Relaxed structures from a DFT study of a Ga vacancy near the interface of Al2SiO5 on GaN(0001)

They can include metastable forms and reference structures, such as a clean host or a free molecule. Learned potentials proposed many of the starting structures, and made any amorphous part.

A periodic cell (Al30Ga74H4N75O76Si15, charge +4, net moment 1 μB), relaxed in HSE06:
274
Lattice="11.4785 0 0 -0.4415 11.47 0 0.5053 -0.5656 23.5528" pbc="T T T"
N 3.544 0.915 0.045
N 2.603 3.95 0.04
Ga 3.559 7.496 0.023
N 0.964 10.127 0.036
N 0.398 1.659 0.06
N 10.243 7.828 0.068
N 7.166 8.554 0.109
N 9.335 10.855 0.08
N 7.916 5.6 0.215
Ga 8.431 0.731 0.488
Ga 5.341 1.491 0.491
Ga 1.339 5.287 0.54
Ga 5.809 9.838 0.521
Ga 2.786 10.543 0.544
Ga 10.62 3.016 0.605
Ga 7.478 3.737 0.555
Ga 4.394 4.473 0.588
Ga 9.782 5.995 0.602
N 4.774 6.289 0.572
Ga 0.548 8.328 0.612
Ga 2.179 2.18 0.658
Ga 8.892 9.066 0.703
Ga -0.37 11.369 0.698
Ga 6.51 6.851 0.769
N 8.489 0.69 2.48
N 5.394 1.41 2.489
N 7.576 3.745 2.545
N 4.396 4.147 2.506
N 1.393 5.274 2.533
N 5.879 9.899 2.518
N 2.76 10.586 2.538
N 2.247 2.164 2.596
N 10.669 2.97 2.568
N 9.765 6.042 2.584
N 0.572 8.323 2.565
N 8.945 9.095 2.628
N -0.34 11.35 2.621
N 6.549 6.817 2.906
Ga 6.761 0.229 3.176
Ga 3.625 0.957 3.187
Ga 0.494 1.678 3.235
Ga 8.911 2.464 3.18
Ga 5.866 3.174 3.193
Ga 2.657 3.958 3.209
Ga 11.076 4.731 3.203
Ga 10.233 7.81 3.239
Ga 1.004 10.112 3.244
Ga 9.369 10.906 3.229
Ga 8.039 5.471 3.283
Ga 1.562 6.939 3.328
Ga 7.202 8.719 3.285
Ga 4.195 9.656 3.292
N 5.343 6.903 3.531
N 5.231 6.626 4.767
N 6.76 0.172 5.131
N 3.655 0.934 5.144
N 8.952 2.457 5.13
N 5.886 3.213 5.137
N 2.75 3.983 5.15
N 11.195 4.753 5.142
N 0.55 1.689 5.178
N 8.14 5.487 5.199
N 1.926 7.048 5.155
N 10.322 7.823 5.174
N 7.238 8.637 5.196
N 4.114 9.389 5.151
N 1.023 10.12 5.179
N 9.405 10.894 5.165
Ga 3.672 7.614 5.747
Ga 11.6 -0.086 5.848
Ga 8.529 0.688 5.816
Ga 5.427 1.403 5.802
Ga 2.299 2.166 5.83
Ga 10.712 2.969 5.803
Ga 7.655 3.711 5.825
Ga 1.455 5.244 5.843
Ga 9.903 6.028 5.817
Ga 6.925 6.826 5.815
Ga 9.011 9.125 5.839
Ga 4.478 4.221 5.852
Ga 0.584 8.368 5.862
Ga 5.898 9.881 5.857
Ga 2.758 10.645 5.861
N 8.537 0.68 7.747
N 5.418 1.457 7.725
N 10.734 2.973 7.735
N 7.642 3.723 7.744
N 4.539 4.509 7.705
N 1.471 5.274 7.748
N 9.879 6.037 7.734
N 6.748 6.792 7.707
N 3.701 7.55 7.667
N 11.608 -0.101 7.794
N 2.341 2.199 7.773
N 0.618 8.354 7.78
N 8.982 9.086 7.765
N 5.863 9.864 7.769
N 2.787 10.61 7.791
Ga 8.103 5.521 8.338
Ga 6.761 0.199 8.372
Ga 3.679 0.92 8.435
Ga 0.554 1.691 8.416
Ga 8.983 2.461 8.407
Ga 5.878 3.232 8.395
Ga 2.767 3.995 8.422
Ga 11.183 4.747 8.389
Ga 4.99 6.286 8.398
Ga 1.935 7.055 8.397
Ga 10.324 7.817 8.4
Ga 7.205 8.581 8.393
Ga 4.104 9.322 8.451
Ga 1.027 10.14 8.504
Ga 9.392 10.865 8.453
N 8.109 5.544 10.24
N 6.752 0.221 10.272
N 8.989 2.484 10.345
N 5.85 3.265 10.311
N 11.197 4.744 10.312
N 4.972 6.258 10.329
N 1.935 7.051 10.311
N 10.355 7.806 10.316
N 7.179 8.559 10.31
N 3.683 0.918 10.376
N 0.541 1.688 10.36
N 2.769 4.001 10.357
N 4.095 9.291 10.398
N 9.349 10.847 10.408
N 1.02 10.171 10.488
Ga 5.451 1.459 10.948
Ga 2.324 2.196 10.898
Ga 7.639 3.789 10.875
Ga 9.868 6.034 10.874
Ga 6.752 6.768 10.902
Ga 5.881 9.877 10.911
Ga 8.482 0.703 10.976
Ga 10.738 2.997 11.005
Ga 4.533 4.51 11.039
Ga 1.455 5.298 10.968
Ga 0.627 8.324 10.966
Ga 8.951 9.01 11.019
Ga 11.524 -0.069 11.062
Ga 3.668 7.504 11.124
Ga 2.847 10.606 11.142
H 9.057 8.622 12.493
O 6.037 10.36 12.607
O 7.612 3.815 12.712
O 9.805 5.651 12.695
O 6.836 6.369 12.672
O 8.403 1.064 12.824
O 5.523 1.812 12.794
O 2.295 2.04 12.75
O 1.156 5.476 12.836
O 1.039 8.236 12.762
O 11.131 0.359 12.893
O 11.156 3.144 12.889
O 4.181 4.162 12.87
O 3.578 7.013 12.884
O 3.3 10.637 12.919
Al 7.183 2.243 13.422
Al 0.659 1.754 13.525
Al 11.139 4.819 13.509
Al 8.211 5.43 13.512
Al 3.932 2.239 13.552
Al 2.147 6.637 13.777
Al 9.554 0.157 13.879
O 8.185 10.068 14.001
Si 6.499 10.066 14.085
Si 0.61 8.842 14.204
Al 6.364 7.047 14.27
Si 4.283 4.774 14.405
Si 2.892 10.871 14.445
O 10.544 8.871 14.473
O 1.391 10.212 14.524
O 8.142 7.035 14.578
O 5.951 8.65 14.592
O 3.559 0.987 14.773
O 5.508 5.657 14.843
Al 8.88 8.611 14.834
O 8.783 4.515 14.897
O 4.242 3.244 15.047
O 2.859 5.354 15.04
O 7.284 2.347 15.092
O 1.206 7.538 15.068
O 6.552 -0.31 15.169
O 0.871 1.664 15.172
O 11.199 5.278 15.272
O 9.758 0.728 15.456
O 3.6 10.329 15.869
Si 9.767 4.831 16.062
Al 0.113 6.803 16.402
O 8.616 9.134 16.43
Al 3.897 2.182 16.482
Si 6.815 2.414 16.567
Al 5.235 11.017 16.639
Al 1.173 1.15 16.737
O 5.487 1.446 16.82
Al 2.476 4.74 16.798
Al 9.481 1.11 17.045
O 9.989 3.554 17.033
O 9.72 6.222 16.951
O 0.805 10.812 17.012
O 1.411 3.354 17.09
O 6.574 3.861 17.173
O 11.259 8.245 17.328
O 2.841 1.076 17.351
O 1.475 6.116 17.356
Al 2.684 10.72 17.419
O 3.875 3.805 17.52
O 3.954 6.944 17.505
O 7.86 1.632 17.608
O 6.744 6.915 17.648
Si 8.158 9.636 17.832
O 6.56 10.104 17.773
O 11.177 1.423 17.993
Al 11.44 3.272 17.954
Si 0.436 9.528 17.956
O 9.383 -0.363 18.215
Al 8.443 6.803 18.174
O 2.052 9.114 18.164
O 4.263 10.82 18.22
Si 5.318 7.053 18.337
Al 2.426 7.349 18.28
Al 5.398 4.046 18.416
O 8.472 8.448 18.882
Al 5.485 10.119 19.224
O 11.235 10.17 19.249
Al 10.718 0.1 19.298
O 8.716 5.409 19.298
O 5.287 5.631 19.289
Al 7.45 1.813 19.424
O 5.047 8.332 19.371
O 11.218 4.158 19.453
O 9.057 2.648 19.6
O 6.078 2.908 19.625
Si 9.591 4.202 19.803
O 2.166 6.944 19.914
O 7.163 0.106 20.002
O 10.576 0.903 20.929
Al 5.58 5.919 21.01
O 5.32 10.085 21.084
O 2.271 4.688 21.224
O 1.693 -0.361 21.329
O 1.3 2.555 21.292
O 2.879 9.019 21.349
O 7.511 2.06 21.368
O 4.484 2.451 21.418
O 9.914 3.944 21.435
Al 0.353 4.219 21.43
O 0.35 6.085 21.423
Si 2.253 6.317 21.374
O 9.357 7.241 21.355
O 6.314 7.443 21.365
Al 4.577 8.47 21.35
O 7.983 9.787 21.412
Al 9.312 2.199 21.531
Si 6.06 2.928 21.522
O 0.19 8.655 21.468
Si 6.746 10.799 21.496
O 6.296 4.526 21.63
O 4.011 6.631 21.552
Al 2.951 3.157 21.742
Al 7.891 8.072 21.726
Al 0.733 0.981 21.756
Si 1.482 9.599 21.8
Si 10.852 7.322 21.863
H 4.017 0.382 22.577
H 9.841 10.217 22.615
H 8.349 5.115 22.753
N 7.149 -0.343 23.272
N 2.212 6.507 23.288
N 9.378 1.95 23.436
N 6.22 2.693 23.44
N 11.601 4.189 23.474
N 4.595 8.741 23.46

A periodic cell (Al30Ga74H4N75O76Si15, charge +3), relaxed in HSE06:
274
Lattice="11.4785 0 0 -0.4415 11.47 0 0.5053 -0.5656 23.5528" pbc="T T T"
N 3.546 0.919 0.039
Ga 3.557 7.498 0.006
N 0.958 10.127 0.048
N 0.41 1.656 0.063
N 2.618 3.956 0.056
N 10.24 7.83 0.074
N 7.167 8.554 0.113
N 9.335 10.852 0.085
N 7.952 5.582 0.206
Ga 8.424 0.722 0.49
Ga 5.346 1.491 0.498
Ga 5.808 9.837 0.535
Ga 10.628 3.005 0.615
Ga 7.501 3.723 0.562
Ga 4.43 4.474 0.637
Ga 1.34 5.269 0.566
Ga 9.798 5.989 0.604
Ga 0.54 8.331 0.629
Ga 2.778 10.552 0.56
Ga 2.189 2.191 0.671
Ga 6.528 6.823 0.72
Ga 8.89 9.066 0.707
Ga -0.373 11.373 0.706
N 8.482 0.69 2.482
N 5.389 1.415 2.486
N 7.565 3.736 2.541
N 4.452 4.399 2.523
N 1.386 5.271 2.542
N 5.874 9.907 2.528
N 2.741 10.606 2.549
N 2.238 2.177 2.602
N 10.659 2.968 2.576
N 9.76 6.041 2.585
N 0.562 8.33 2.578
N 8.934 9.095 2.632
N -0.353 11.356 2.629
N 6.507 6.818 2.824
Ga 5.772 3.255 3.133
Ga 6.748 0.25 3.174
Ga 3.621 0.984 3.181
Ga 0.499 1.691 3.237
Ga 8.892 2.469 3.178
Ga 2.769 3.99 3.154
Ga 11.078 4.726 3.203
Ga 8.014 5.469 3.249
Ga 10.221 7.809 3.239
Ga 9.355 10.909 3.229
Ga 1.549 6.933 3.328
Ga 7.184 8.703 3.268
Ga 4.183 9.683 3.285
Ga 0.992 10.122 3.251
N 5.287 6.873 3.47
N 5.218 6.671 4.719
N 6.75 0.182 5.132
N 3.644 0.943 5.145
N 8.938 2.463 5.133
N 5.867 3.221 5.116
N 2.742 3.984 5.135
N 11.179 4.757 5.145
N 4.1 9.401 5.146
N 0.538 1.694 5.184
N 8.115 5.498 5.174
N 1.91 7.053 5.156
N 10.307 7.827 5.176
N 7.226 8.643 5.183
N 1.008 10.125 5.186
N 9.392 10.901 5.168
Ga 3.66 7.62 5.726
Ga 11.586 -0.079 5.846
Ga 8.515 0.696 5.814
Ga 5.417 1.421 5.788
Ga 2.29 2.181 5.817
Ga 10.698 2.974 5.8
Ga 7.627 3.718 5.802
Ga 4.462 4.22 5.838
Ga 1.45 5.238 5.827
Ga 9.881 6.029 5.803
Ga 6.899 6.835 5.787
Ga 8.996 9.13 5.831
Ga 5.887 9.89 5.842
Ga 0.571 8.37 5.858
Ga 2.747 10.657 5.854
N 8.524 0.686 7.75
N 5.404 1.465 7.722
N 10.72 2.979 7.737
N 7.626 3.728 7.732
N 4.527 4.513 7.7
N 1.46 5.274 7.741
N 9.863 6.04 7.725
N 6.731 6.795 7.688
N 3.691 7.55 7.652
N 11.592 -0.095 7.796
N 2.328 2.206 7.773
N 0.604 8.357 7.778
N 8.967 9.093 7.76
N 5.853 9.871 7.757
N 2.773 10.616 7.787
Ga 8.085 5.524 8.324
Ga 6.745 0.207 8.367
Ga 3.666 0.927 8.43
Ga 0.542 1.698 8.412
Ga 8.967 2.47 8.4
Ga 5.863 3.238 8.392
Ga 2.758 4 8.421
Ga 11.172 4.755 8.383
Ga 4.978 6.286 8.39
Ga 1.925 7.055 8.383
Ga 10.308 7.82 8.389
Ga 7.189 8.583 8.377
Ga 4.094 9.325 8.428
Ga 1.013 10.145 8.495
Ga 9.377 10.871 8.453
N 8.097 5.547 10.232
N 6.734 0.229 10.271
N 8.975 2.49 10.344
N 5.836 3.27 10.315
N 11.19 4.754 10.311
N 4.962 6.257 10.327
N 1.926 7.053 10.3
N 10.338 7.811 10.307
N 7.164 8.562 10.295
N 3.667 0.919 10.379
N 0.528 1.695 10.359
N 2.763 4.007 10.363
N 4.087 9.29 10.371
N 9.334 10.854 10.415
N 1.004 10.175 10.481
Ga 2.31 2.202 10.9
Ga 7.626 3.795 10.874
Ga 9.854 6.039 10.87
Ga 6.741 6.773 10.895
Ga 0.613 8.325 10.947
Ga 5.866 9.88 10.896
Ga 8.463 0.712 10.979
Ga 5.431 1.465 10.956
Ga 10.725 3.007 11.002
Ga 1.449 5.305 10.973
Ga 8.933 9.013 11.012
Ga 11.511 -0.06 11.064
Ga 4.522 4.512 11.058
Ga 3.659 7.513 11.112
Ga 2.837 10.595 11.123
H 9.019 8.606 12.484
O 6.044 10.349 12.595
O 7.599 3.823 12.713
O 9.802 5.661 12.695
O 6.846 6.382 12.668
O 1.012 8.214 12.738
O 8.38 1.081 12.832
O 5.494 1.821 12.803
O 2.268 2.071 12.751
O 11.119 0.38 12.9
O 11.138 3.162 12.887
O 4.178 4.16 12.909
O 1.178 5.467 12.853
O 3.583 7.034 12.873
O 3.314 10.506 12.887
Al 7.153 2.255 13.43
Al 0.644 1.78 13.531
Al 11.141 4.835 13.511
Al 8.211 5.426 13.52
Al 3.899 2.236 13.593
Al 2.173 6.635 13.791
Al 9.539 0.178 13.881
O 8.182 10.083 13.992
Si 6.496 10.072 14.078
Si 0.594 8.827 14.175
Al 6.367 7.044 14.266
Si 4.298 4.764 14.444
Si 2.892 10.822 14.396
O 10.531 8.857 14.452
O 1.371 10.204 14.473
O 8.14 7.03 14.592
O 5.964 8.652 14.595
O 3.508 0.922 14.69
O 5.56 5.619 14.842
Al 8.87 8.617 14.825
O 8.802 4.493 14.892
O 6.535 -0.291 15.147
O 7.206 2.399 15.099
O 4.162 3.241 15.113
O 2.935 5.451 15.09
O 1.203 7.544 15.056
O 0.829 1.742 15.192
O 11.197 5.295 15.272
O 9.757 0.757 15.453
O 3.595 10.299 15.841
Si 9.78 4.809 16.064
Al 0.109 6.807 16.398
O 8.623 9.188 16.403
Si 6.774 2.437 16.59
Al 5.221 11.046 16.622
Al 1.148 1.012 16.659
Al 3.835 2.317 16.668
O 5.432 1.48 16.834
Al 2.661 4.942 16.927
O 0.812 10.73 16.933
Al 9.514 1.227 17.031
O 10.071 3.494 16.99
O 9.699 6.186 16.962
O 1.587 3.526 17.082
O 6.609 3.874 17.245
O 2.794 1.054 17.329
O 11.213 8.24 17.321
O 1.459 6.197 17.386
Al 2.691 10.694 17.384
O 7.848 1.618 17.573
O 3.975 3.853 17.667
O 3.91 6.678 17.682
O 6.556 10.101 17.746
O 6.698 6.813 17.779
Si 8.166 9.668 17.813
O 11.264 1.428 17.947
Al 11.593 3.3 17.88
Si 0.431 9.499 17.938
O 9.4 -0.319 18.205
Al 8.43 6.764 18.213
O 2.055 9.1 18.153
O 4.256 10.81 18.2
Al 2.407 7.356 18.363
Si 5.297 6.913 18.527
Al 5.506 4.058 18.57
O 8.466 8.451 18.837
Al 5.485 10.102 19.206
O 11.267 10.192 19.218
Al 10.752 0.127 19.271
O 8.783 5.362 19.291
Al 7.497 1.722 19.405
O 11.264 4.106 19.412
O 4.967 8.312 19.364
O 5.321 5.572 19.547
O 9.087 2.585 19.574
O 6.143 2.8 19.645
Si 9.642 4.136 19.771
O 7.14 0.03 19.95
O 2.076 6.998 19.981
O 10.621 0.891 20.918
O 5.32 10.056 21.084
O 2.262 4.703 21.235
O 1.708 -0.369 21.328
O 1.348 2.55 21.3
Al 4.578 8.433 21.303
O 7.566 1.897 21.375
O 4.55 2.61 21.421
O 9.964 3.88 21.404
Al 0.373 4.202 21.443
Al 5.633 5.817 21.423
Si 2.239 6.327 21.412
O 9.349 7.263 21.351
O 6.296 7.451 21.372
O 2.897 9.042 21.378
O 7.988 9.794 21.412
Al 9.348 2.151 21.533
Si 6.177 2.904 21.526
O 6.67 4.442 21.51
O 0.324 6.067 21.455
O 3.967 6.662 21.547
O 0.194 8.651 21.475
Si 6.739 10.794 21.49
Al 7.875 8.081 21.735
Al 0.767 0.982 21.76
Al 2.981 3.193 21.763
Si 1.487 9.595 21.814
Si 10.842 7.322 21.869
H 4.01 0.366 22.572
H 9.842 10.214 22.62
H 8.364 5.061 22.74
N 7.141 -0.362 23.275
N 2.205 6.498 23.327
N 9.398 1.932 23.44
N 6.256 2.682 23.426
N 11.61 4.175 23.48
N 5.406 5.664 23.545
N 4.585 8.73 23.533

A periodic cell (Al30Ga74H4N75O76Si15, charge +3), relaxed in HSE06:
274
Lattice="11.4785 0 0 -0.4415 11.47 0 0.5053 -0.5656 23.5528" pbc="T T T"
Ga 3.552 7.551 -0.001
N 0.962 10.151 0.046
N 3.558 0.956 0.052
N 0.445 1.676 0.084
N 2.682 4.013 0.137
N 10.24 7.844 0.08
N 7.162 8.556 0.119
N 9.344 10.855 0.1
N 7.979 5.577 0.181
Ga 8.434 0.725 0.5
Ga 5.357 1.521 0.516
Ga 5.804 9.844 0.54
Ga 10.65 3.018 0.626
Ga 7.543 3.724 0.575
Ga 4.486 4.583 0.64
Ga 1.355 5.316 0.589
Ga 9.814 6.001 0.609
Ga 0.534 8.36 0.637
Ga 2.775 10.586 0.565
Ga 2.216 2.226 0.698
Ga 6.556 6.805 0.718
Ga 8.878 9.066 0.731
Ga -0.368 11.391 0.721
N 8.475 0.672 2.483
N 5.386 1.492 2.506
N 7.627 3.696 2.536
N 5.833 9.893 2.524
N 2.721 10.656 2.548
N 2.321 2.286 2.626
N 10.693 2.973 2.578
N 1.416 5.316 2.557
N 9.77 6.034 2.579
N 0.534 8.358 2.579
N -0.363 11.381 2.641
N 4.674 4.788 2.748
N 8.85 9.049 2.651
N 6.418 6.614 2.767
Ga 6.742 0.24 3.187
Ga 3.632 1.009 3.218
Ga 8.935 2.436 3.191
Ga 5.888 3.26 3.216
Ga 2.787 4.102 3.237
Ga 11.085 4.734 3.219
Ga 8.008 5.45 3.228
Ga 10.186 7.807 3.246
Ga 9.327 10.87 3.237
Ga 0.538 1.719 3.254
N 5.055 6.173 3.287
Ga 7.047 8.544 3.25
Ga 4.144 9.71 3.293
Ga 0.975 10.141 3.263
Ga 1.527 6.983 3.352
N 5.033 6.198 4.824
N 6.732 0.153 5.131
N 8.951 2.431 5.135
N 5.874 3.185 5.143
N 11.169 4.744 5.149
N 4.083 9.335 5.125
N 3.644 0.911 5.157
N 0.558 1.683 5.188
N 2.766 3.984 5.157
N 8.09 5.478 5.154
N 1.884 7.047 5.17
N 10.288 7.809 5.173
N 7.158 8.56 5.164
N 0.996 10.11 5.188
N 9.373 10.862 5.169
Ga 4.551 4.454 5.735
Ga 6.759 6.75 5.728
Ga 3.696 7.515 5.688
Ga 11.573 -0.094 5.845
Ga 8.503 0.666 5.815
Ga 5.409 1.422 5.804
Ga 2.321 2.192 5.828
Ga 10.706 2.955 5.806
Ga 7.636 3.693 5.802
Ga 1.444 5.226 5.833
Ga 9.847 6.014 5.799
Ga 8.939 9.08 5.811
Ga 5.867 9.85 5.826
Ga 0.553 8.356 5.866
Ga 2.739 10.618 5.859
N 3.683 7.525 7.637
N 8.513 0.665 7.746
N 5.398 1.441 7.729
N 10.715 2.96 7.737
N 7.625 3.706 7.729
N 4.528 4.504 7.672
N 1.451 5.256 7.742
N 9.85 6.02 7.719
N 6.707 6.764 7.661
N 8.945 9.069 7.744
N 5.838 9.848 7.742
N 11.581 -0.112 7.792
N 2.325 2.187 7.775
N 0.588 8.341 7.782
N 2.764 10.593 7.786
Ga 8.066 5.51 8.307
Ga 6.734 0.181 8.361
Ga 3.661 0.906 8.426
Ga 0.54 1.682 8.409
Ga 8.959 2.45 8.397
Ga 5.841 3.232 8.364
Ga 2.778 3.987 8.391
Ga 11.164 4.739 8.377
Ga 4.964 6.258 8.389
Ga 1.921 7.04 8.373
Ga 10.29 7.802 8.38
Ga 7.168 8.546 8.352
Ga 4.083 9.293 8.416
Ga 9.363 10.845 8.441
Ga 1.002 10.128 8.492
N 8.086 5.532 10.221
N 6.727 0.207 10.268
N 8.967 2.472 10.341
N 5.829 3.253 10.299
N 2.758 3.991 10.345
N 11.18 4.738 10.306
N 4.953 6.242 10.329
N 1.919 7.039 10.294
N 10.328 7.795 10.302
N 7.154 8.54 10.276
N 3.66 0.902 10.375
N 0.521 1.679 10.357
N 4.078 9.273 10.364
N 9.326 10.835 10.405
N 0.996 10.159 10.479
Ga 5.427 1.452 10.942
Ga 2.306 2.189 10.888
Ga 7.615 3.779 10.861
Ga 9.843 6.022 10.858
Ga 6.732 6.756 10.887
Ga 0.604 8.308 10.94
Ga 5.859 9.858 10.884
Ga 8.456 0.693 10.97
Ga 10.718 2.991 10.994
Ga 4.515 4.494 11.039
Ga 1.444 5.287 10.954
Ga 8.919 8.995 10.999
Ga 11.502 -0.077 11.054
Ga 3.653 7.496 11.105
Ga 2.832 10.582 11.117
H 8.999 8.6 12.476
O 6.045 10.308 12.589
O 2.267 2.058 12.743
O 7.596 3.813 12.706
O 9.796 5.651 12.689
O 6.844 6.378 12.665
O 1.01 8.206 12.738
O 8.371 1.064 12.828
O 5.492 1.809 12.796
O 1.172 5.458 12.839
O 11.113 0.366 12.894
O 11.132 3.15 12.882
O 4.174 4.149 12.896
O 3.58 7.027 12.873
O 3.311 10.521 12.886
Al 7.15 2.245 13.423
Al 0.641 1.767 13.519
Al 11.137 4.825 13.499
Al 8.206 5.417 13.511
Al 3.898 2.232 13.578
Al 2.16 6.633 13.772
Al 9.535 0.168 13.874
O 8.182 10.072 13.998
Si 6.495 10.058 14.075
Si 0.595 8.824 14.174
Al 6.364 7.04 14.261
Si 4.292 4.763 14.426
Si 2.891 10.827 14.396
O 10.533 8.847 14.462
O 1.373 10.199 14.478
O 8.137 7.024 14.589
O 5.966 8.645 14.615
O 3.512 0.929 14.7
O 5.548 5.619 14.836
Al 8.87 8.607 14.828
O 8.792 4.496 14.895
O 6.536 -0.294 15.137
O 7.214 2.396 15.096
O 4.17 3.239 15.1
O 2.918 5.43 15.074
O 1.207 7.541 15.054
O 0.822 1.72 15.18
O 11.194 5.295 15.263
O 9.744 0.747 15.45
O 3.598 10.304 15.841
Si 9.777 4.819 16.059
Al 0.113 6.808 16.39
O 8.63 9.17 16.414
Al 3.855 2.299 16.637
Si 6.787 2.441 16.587
Al 5.226 11.044 16.613
Al 1.16 1.035 16.663
O 5.451 1.477 16.834
Al 2.626 4.899 16.884
O 0.818 10.745 16.945
Al 9.512 1.195 17.032
O 10.06 3.516 17.002
O 9.706 6.198 16.958
O 1.559 3.491 17.067
O 6.604 3.874 17.248
O 2.809 1.06 17.331
O 11.232 8.238 17.329
O 1.469 6.18 17.371
Al 2.698 10.699 17.384
O 7.861 1.634 17.586
O 3.96 3.852 17.643
O 3.934 6.729 17.667
O 6.717 6.826 17.789
Si 8.176 9.665 17.82
O 6.571 10.116 17.755
Al 11.572 3.298 17.884
Si 0.443 9.504 17.941
O 11.255 1.43 17.951
O 9.412 -0.323 18.21
Al 8.448 6.778 18.216
O 2.065 9.103 18.151
O 4.266 10.819 18.196
Al 2.416 7.351 18.341
Si 5.309 6.943 18.52
Al 5.486 4.075 18.554
O 8.479 8.459 18.855
Al 5.496 10.125 19.206
O 11.277 10.193 19.224
Al 10.766 0.13 19.278
O 8.804 5.379 19.302
Al 7.493 1.756 19.41
O 11.279 4.103 19.424
O 4.988 8.339 19.372
O 5.314 5.592 19.538
O 9.081 2.607 19.607
O 6.133 2.832 19.66
Si 9.659 4.153 19.786
O 7.16 0.069 19.971
O 2.079 6.988 19.961
O 10.643 0.915 20.922
O 5.317 10.093 21.082
O 1.713 -0.35 21.329
O 2.283 4.726 21.277
Al 4.577 8.467 21.294
O 7.556 1.946 21.415
O 1.384 2.574 21.35
O 9.986 3.896 21.42
Al 5.625 5.856 21.401
Si 2.241 6.355 21.41
O 9.351 7.275 21.357
O 6.296 7.48 21.371
O 2.887 9.05 21.362
O 7.983 9.81 21.429
Al 9.357 2.167 21.539
O 4.561 2.618 21.468
Si 6.178 2.941 21.528
Al 0.392 4.219 21.468
O 6.653 4.479 21.529
O 0.334 6.085 21.462
O 3.966 6.696 21.544
O 0.193 8.667 21.481
Si 6.739 10.815 21.502
Al 7.877 8.093 21.741
Al 0.786 1.002 21.776
Al 3.006 3.228 21.82
Si 1.486 9.613 21.813
Si 10.843 7.338 21.877
H 4.022 0.407 22.585
H 9.856 10.207 22.636
H 8.407 5.045 22.715
N 7.142 -0.336 23.287
N 2.208 6.532 23.334
N 9.425 1.932 23.441
N 6.262 2.734 23.5
N 11.641 4.189 23.494
N 5.408 5.725 23.537
N 4.579 8.774 23.514
